DFT results

amorphous HfO2 surface with an OH density of 6.7 nm⁻², reaction Hf(NMe2)4 → HfC8H24N4(H)* (in which the surface's O-H bond parts, with what it took from the surface in brackets; Hf(NMe2)4 = tetrakis(dimethylamido)hafnium) at a full inhibitor layer of chlorotrimethylsilane (bound by SiMe3Cl + H* → SiC3H9* + HCl; 2.5 per nm²), A = 1.19 nm², P = 10 Pa | transition-state theory on optB88-vdW//r2SCAN+rVV10 (remark: not checked against measurements; one patch of a glass that a learned potential made; with estimated vibrations) | Arrhenius activation energy referenced to the adsorbed state at 250 °C 0.38 eV | log10 k_fwd (k_fwd in s⁻¹, adsorbed reactant) at 250 °C 7.2 | log10 of the site-normalized forward reaction rate in s⁻¹ at 250 °C, treating the reaction as irreversible 0.3
pristine TiN(100), reaction MoF6 → MoF5* + F* at a full inhibitor layer of acetylacetone (enol) (bound by Hacac → C5H7O2* + ½ H2; 3.4 per nm²), less one molecule per cell,, A = 1.78 nm², P = 10 Pa | transition-state theory on optB88-vdW//r2SCAN+rVV10 (remark: not checked against measurements; its electronic state is in doubt; other bonds change too; with estimated vibrations) | Arrhenius activation energy referenced to the adsorbed state at 400 °C 0.21 eV | log10 k_fwd (k_fwd in s⁻¹, adsorbed reactant) at 400 °C 11.7 | log kb (base 10, backward reaction, s⁻¹) at 400 °C 9.2 | log10 of the site-normalized forward reaction rate in s⁻¹ at 400 °C, treating the reaction as irreversible 4.1
Mo(110) (clean surface), reaction CF3C2H4SH → C3H4F3S* + H* (by S-H scission), A = 1.12 nm², P = 10 Pa | transition-state theory on r2SCAN+rVV10 (remark: this method missed its lab check on sticking probabilities) | Arrhenius activation energy referenced to the adsorbed state at 250 °C 0.15 eV | log10 of the first-order pre-exponential factor for reaction of the adsorbed species in s⁻¹ at 250 °C 12.5 | log10 k_fwd (k_fwd in s⁻¹, adsorbed reactant) at 250 °C 11.1 | log kb (base 10, backward reaction, s⁻¹) at 250 °C -5.6 | log10 of the reaction probability per surface collision at 250 °C 0.0
Cu(111) (clean surface), reaction Hf(NMe2)4 → C8H23HfN4* + H* (by C-H scission; Hf(NMe2)4 = tetrakis(dimethylamido)hafnium) at a full inhibitor layer of thiophene (bound by thiophene → C4H3S* + ½ H2; 4.7 per nm²), A = 1.48 nm², P = 10 Pa | transition-state theory on optB88-vdW//r2SCAN+rVV10 (remark: not checked against measurements; an unconfirmed saddle; the inhibitors move aside, over an unknown barrier; with estimated vibrations) | Arrhenius activation energy referenced to the adsorbed state at 250 °C 1.92 eV | log10 k_fwd (k_fwd in s⁻¹, adsorbed reactant) at 250 °C -8.6 | log10 of the reaction probability per surface collision at 250 °C -21.8
a-Si3N4 with 4.3 NH2/nm² and 4.3 NH/nm², reaction NH2* + MeSO3H → O3SMe* + NH3 (MeSO3H = methanesulfonic acid), A = 1.16 nm², P = 10 Pa | transition-state theory on rev-vdW-DF2//r2SCAN+rVV10 (remark: this method missed its lab check on sticking probabilities; its edge-sharing tetrahedra may be unusually reactive; one patch of a glass that a learned potential made; the slab has a lower form) | Arrhenius activation energy referenced to the adsorbed state at 250 °C 0.56 eV | log10 k_fwd (k_fwd in s⁻¹, adsorbed reactant) at 250 °C 6.8 | log kb (base 10, backward reaction, s⁻¹) at 250 °C 3.1 | log10 of the reaction probability per surface collision at 250 °C -1.5
W(110) (clean surface), reaction MoCl5 → MoCl4* + Cl*, A = 1.13 nm², P = 10 Pa | transition-state theory on rev-vdW-DF2//r2SCAN+rVV10 (remark: this method missed its lab check on sticking probabilities; a lower, reacted state exists; its electronic state is in doubt) | Arrhenius activation energy referenced to the adsorbed state at 250 °C 0.05 eV | log10 k_fwd (k_fwd in s⁻¹, adsorbed reactant) at 250 °C 12.0 | log kb (base 10, backward reaction, s⁻¹) at 250 °C 10.8 | log10 of the site-normalized forward reaction rate in s⁻¹ at 250 °C, treating the reaction as irreversible 4.1
amorphous SiO2 surface with an OH density of 4.1 nm⁻², reaction O-H* + MoO2Cl2 → O-MoO2Cl* + HCl at a full inhibitor layer of hexamethyldisilazane (bound by SiMe3(NHSiMe3) + H* → SiC3H9* + SiC3H11N; 2.8 per nm²), less one molecule per cell,, A = 1.45 nm², P = 10 Pa | transition-state theory on HSE06-D3(BJ)//r2SCAN+rVV10 (remark: not checked against measurements; one patch of a glass that a learned potential made; the slab has a lower form; with estimated vibrations) | Arrhenius activation energy referenced to the adsorbed state at 400 °C 0.73 eV | log10 k_fwd (k_fwd in s⁻¹, adsorbed reactant) at 400 °C 6.8 | log kb (base 10, backward reaction, s⁻¹) at 400 °C 8.5 | kB T² d ln k_des/dT for the gaseous product at 400 °C 0.38 eV | log10 of the rate coefficient for desorption of the gaseous product in s⁻¹ at 400 °C 12.2 | log10 of the reaction probability per surface collision at 400 °C -5.7
Ru(0001) (clean surface), reaction RuCp2 → C10H9Ru* + H* (by C-H scission; RuCp2 = bis(cyclopentadienyl)ruthenium) at a full inhibitor layer of acetylacetone (enol) (bound by Hacac → C5H7O2* + ½ H2; 2.5 per nm²), less one molecule per cell,, A = 1.57 nm², P = 10 Pa | transition-state theory on optB88-vdW//r2SCAN+rVV10 (remark: not checked against measurements; with estimated vibrations) | Arrhenius activation energy referenced to the adsorbed state at 250 °C 0.32 eV | log10 k_fwd (k_fwd in s⁻¹, adsorbed reactant) at 250 °C 9.0 | log kb (base 10, backward reaction, s⁻¹) at 250 °C 10.4 | log10 of the reaction probability per surface collision at 250 °C -0.3